Simulation summary

Task: estimate the OFR2 result for a neutral vacant Sr site (Va_Sr) in TcSrO3 in No. 74 (30-atom supercell, elemental reference states) (remark: doubtful: it includes the strain energy of another functional's geometry).
Answer: formation enthalpy 4.22 eV

Q: What does DFT (PBEsol) give for a neutral P-on-As antisite defect (P_As) in Y6As2PTe3 in No. 2 (36-atom supercell, elemental reference states)?
A: The formation enthalpy is -0.27 eV.

Q: What does PET-MAD-S 1.6 (machine-learned potential) give for a neutral vacant Pt site (Va_Pt) (next to 2 Al and 10 Pt) in AlPt7 in No. 225 (Al-rich case, periodic cell with 32 atoms)?
A: The formation enthalpy is 0.85 eV.

Task: estimate the r²SCAN+SOC result for a neutral Sr-on-Zn antisite in SrMg2Zn2 in I4/mmm (25-atom cell, from the pure elements) (remark: doubtful: it includes the strain energy of another functional's geometry).
Answer: formation enthalpy 1.99 eV

Q: What does MACE-MPA-0 (machine-learned potential) give for a neutral Fe-on-In antisite defect (Fe_In) in InZnFe6N2 in No. 225 (40-atom supercell, elemental reference states)?
A: The formation enthalpy is -0.58 eV.

Task: estimate the PET-MAD-S 1.6 (machine-learned potential) result for a neutral vacant Ti site (Va_Ti) in ZnRhRuTi in No. 99 (32-atom supercell, elemental reference states).
Answer: formation enthalpy 4.69 eV

Q: What does vdW-DF3-opt1 give for a neutral Zr-on-Hf antisite defect (Zr_Hf) in ZrHfGe2 in No. 166 (28-atom supercell, elemental reference states) (remark: doubtful: it includes the strain energy of another functional's geometry)?
A: The formation enthalpy is -0.34 eV.

Task: estimate the r²SCAN+rVV10+SOC result for a neutral vacant Sr site (Va_Sr) in Ga4ZnAu3Sr2 in No. 115 (40-atom supercell, elemental reference states) (remark: doubtful: it includes the strain energy of another functional's geometry).
Answer: formation enthalpy 3.90 eV

Task: estimate the vdW-DF-C09 result for a neutral Ga-on-Mg antisite defect (Ga_Mg) in Ga3LaMg4 in No. 123 (32-atom supercell, elemental reference states) (remark: doubtful: it includes the strain energy of another functional's geometry).
Answer: formation enthalpy -0.09 eV

Q: What does DFT (PBEsol) give for a neutral Te vacancy (next to 3 Sb) in a sheet of ScSbSe2Te (30-atom cell, from the pure elements)?
A: The formation enthalpy is 1.38 eV.

Q: What does r²SCAN+rVV10 give for a neutral Ru vacancy in ScRuNiSi2 in I-4m2 (25-atom cell, from the pure elements)?
A: The formation enthalpy is 1.68 eV.

Task: estimate the r²SCAN+SOC result for a neutral Al interstitial in ZrIn2Al in I4/mmm (36-atom cell, from the pure elements) (remark: doubtful: it includes the strain energy of another functional's geometry).
Answer: formation enthalpy 1.78 eV

Task: estimate the PET-MAD-S 1.6 (machine-learned potential) result for a neutral vacant Ti site (Va_Ti) (site 2 of 3) in Ti6HfSiC4 in No. 187 (48-atom supercell, elemental reference states).
Answer: formation enthalpy 4.65 eV

Task: estimate the r²SCAN+rVV10 result for a neutral vacant O site (Va_O) (site 3 of 4) in monazite-type PbSeO4 (24-atom supercell, elemental reference states).
Answer: formation enthalpy 1.22 eV

Q: What does r2SCAN meta-GGA give for a neutral O vacancy (next to 1 Bi, 1 Ir and 1 Sc) in Sc2IrBiO8 in Cmmm (24-atom cell, from the pure elements) (remark: not the ground state; doubtful)?
A: The formation enthalpy is 2.81 eV.

Q: What does PET-OMat-S (machine-learned potential) give for a neutral vacant As site (Va_As) (site 2 of 3) in Y6PAs5 in No. 12 (36-atom supercell, elemental reference states)?
A: The formation enthalpy is 3.01 eV.

Q: What does r2SCAN meta-GGA give for a neutral N interstitial (N_i) in NbZr4CN4 in No. 8 (30-atom supercell, elemental reference states)?
A: The formation enthalpy is 2.37 eV.

Q: What does r2SCAN meta-GGA give for a neutral vacant La site (Va_La) in RuLaNAs in No. 129 (32-atom supercell, elemental reference states)?
A: The formation enthalpy is 4.48 eV.

Task: estimate the r²SCAN+SOC result for a neutral Zn-on-Te antisite defect (Zn_Te) (next to 4 Zn) in Zn3HgSTe3 in No. 156 (32-atom supercell, elemental reference states) (remark: doubtful: it includes the strain energy of another functional's geometry).
Answer: formation enthalpy 3.44 eV

Task: estimate the r²SCAN+rVV10 result for a neutral interstitial N atom (N_i) in Pt9MnZr2 in No. 123 (24-atom supercell, elemental reference states) (remark: doubtful: it includes the strain energy of another functional's geometry).
Answer: formation enthalpy 2.55 eV

Q: What does BEEF-vdW give for a neutral vacant La site (Va_La) in Sn4Pt3La2Mg in No. 115 (30-atom supercell, elemental reference states) (remark: doubtful: it includes the strain energy of another functional's geometry)?
A: The formation enthalpy is 3.87 eV.

Q: What does r²SCAN+D4 give for a neutral vacant Sr site (Va_Sr) in BiAlSr2O6 in No. 87 (30-atom supercell, elemental reference states)?
A: The formation enthalpy is 10.08 eV.

Task: estimate the PET-MAD-S 1.6 (machine-learned potential) result for a neutral vacant Al site (Va_Al) in Al2GaAs2Sb in No. 44 (30-atom supercell, elemental reference states).
Answer: formation enthalpy 3.69 eV

Task: estimate the r²SCAN+SOC result for a neutral vacant Hf site (Va_Hf) in TiHf2Ge2 in No. 127 (30-atom supercell, elemental reference states) (remark: doubtful: it includes the strain energy of another functional's geometry).
Answer: formation enthalpy 3.26 eV